With r2SCAN+rVV10 with HSE06 band edges, we obtain for the Hᵢ defect in monoclinic GaAlTe₃ (space group Cc) (in the growth that favours it most) a formation energy for E_F in the middle of the band gap of 1.43 eV.
With r2SCAN+rVV10 with HSE06 band edges, we obtain for Zn on Ge's site in alpha-GeTe (space group R3m) (in the growth that favours it most) (remark: further charges may be stable) a formation energy for E_F in the middle of the band gap of 0.62 eV.
Calculations on the Sb_Sn defect in tetragonal Zn₂SnSiP₄ (space group I4̄) (in the growth that favours it most) with r2SCAN with HSE06 band edges yield a formation energy for E_F in the middle of the band gap of 1.07 eV.
With r2SCAN with HSE06 band edges, we obtain for the Mg_Cu defect in tetragonal YCuOSe (space group P4/nmm) (in the growth that favours it most) (remark: further charges may be stable) a formation energy for E_F in the middle of the band gap of 1.47 eV.